{"compound": "WGe₂", "space_group": "No. 139", "system": "Re_W center, 1 in every 9 substituted", "method": "DFT (LDA)", "remark": "doubtful: it includes the strain energy of another functional's geometry", "substitution energy [eV]": 0.22}
{"compound": "huanzalaite (MgWO₄)", "system": "Ge_W center, 1 in every 8 substituted", "method": "DFT-PBEsol", "remark": "doubtful: two programs disagree under PBEsol", "substitution energy [eV]": 6.65}
{"compound": "Pt₂AgSe₄", "space_group": "No. 10", "system": "Br_Se center (next to 1 Ag and 3 Pt), 1 in every 16 substituted", "method": "mBEEF", "remark": "doubtful: it includes the strain energy of another functional's geometry", "substitution energy [eV]": 1.06}
{"compound": "c-Zr3N4", "space_group": "I-43d", "system": "F substituting for N, 1 in 16", "method": "DFT (LDA)", "remark": "doubtful: it includes the strain energy of another functional's geometry", "substitution energy [eV]": -0.75}